Simulation summary

[DFT (PBEsol)] Al2 Ga1 La1 Pd1 (space group Imm2): DOS near E_F (about ±0.2 eV) = 0.486 states/eV per atom, arithmetic mean of the Voigt and Reuss shear moduli = 42.67 GPa, Hill Young's modulus E_H = 110.8 GPa, orientationally averaged unscreened plasma frequency = 4.440 eV, direction-averaged ρλ = 14.40 10⁻¹⁶ Ω m², VRH Poisson's ratio = 0.299
[r2SCAN meta-GGA] Cu1 Mg1 Ru1 Zr1 (space group P4mm) (remark: doubtful): DOS near E_F (about ±0.2 eV) = 0.630 states/eV per atom, mean carrier speed at the Fermi energy = 3.488 10⁵ m/s
[MS-PBEl] B2 C1 Cu2 La1 (space group I4/mmm): DOS near E_F (about ±0.2 eV) = 0.352 states/eV per atom
[WC] C1 Mg1 Ni1 Rh2 (space group P4/mmm), -2.4% biaxial strain in the (110) plane, other dimensions held: DOS near E_F (about ±0.2 eV) = 0.259 states/eV per atom, E(ε) − E(0) = 22.69 meV atom⁻¹, avg. in-plane stress (+ = tension) = -12.81 GPa
[HSE06 hybrid DFT] Mg2 Sn1 (space group P6₃/mmc), on the lattice of Mg2Ga (remark: doubtful): DOS near E_F (about ±0.2 eV) = 0.330 states/eV per atom
[HSE06 hybrid DFT] ordered Ge₀.₅Sn₀.₅ (space group Pmna): DOS near E_F (about ±0.2 eV) = 0.027 states/eV per atom
[r2SCAN meta-GGA] Mo1 Pt1 Rh1 Ru1 (space group Pmmm): DOS near E_F (about ±0.2 eV) = 0.899 states/eV per atom, mean carrier speed at the Fermi energy = 4.143 10⁵ m/s, orientationally averaged unscreened plasma frequency = 6.083 eV, direction-averaged ρλ = 6.950 10⁻¹⁶ Ω m²
[AM05] Ag1 Ga1 Ti1 (space group P4/nmm): DOS near E_F (about ±0.2 eV) = 0.686 states/eV per atom
[DFT (PBEsol)] Au3AgZn4 (space group R-3m): DOS near E_F (about ±0.2 eV) = 0.238 states/eV per atom
[AM05] TiTaRu4Al2 (space group P4/mmm): DOS near E_F (about ±0.2 eV) = 0.624 states/eV per atom
[HSE12s] Pb2Ge3C (space group Cm): DOS near E_F (about ±0.2 eV) = 0.080 states/eV per atom
[WC] Ti6GeSi (space group P-6m2): DOS near E_F (about ±0.2 eV) = 0.877 states/eV per atom
[r2SCAN meta-GGA] H1 Mg1 Na2 Sb1 (space group P4/mmm): DOS near E_F (about ±0.2 eV) = 0.125 states/eV per atom
[r2SCAN meta-GGA] Ag3 Al1 (space group R-3m) (remark: doubtful): DOS near E_F (about ±0.2 eV) = 0.233 states/eV per atom, mean carrier speed at the Fermi energy = 10.46 10⁵ m/s
[BEEF-vdW] C3 Hf1 Nb2 (space group P-3m1): DOS near E_F (about ±0.2 eV) = 0.305 states/eV per atom
[optB88-vdW] Mo1 N1 Zr1 (space group P4/nmm): DOS near E_F (about ±0.2 eV) = 0.427 states/eV per atom